r²SCAN+rVV10 predicts that an As-on-B substitution in h-boron nitride (space group No. 194) has a distance from the As atom to its nearest neighbour, N (charge -2) of 1.86 Å and a displacement of the As atom from the lattice site (charge -2) of 1.09 Å.
hybrid DFT (HSE06) predicts that an As interstitial in tantalum(V) nitride (space group No. 63) has a distance from the As atom to its nearest neighbour, N (charge +3) of 1.89 Å, a distance from the As atom to its nearest neighbour, N (charge +1) of 1.99 Å and a distance from the As atom to its nearest neighbour, N (charge -1) of 2.00 Å.